Crystal	Space group	Functional	Bulk modulus B [GPa]
Br$_{3}$Cs$_{2}$FHg	Immm	GGA-PBEsol	18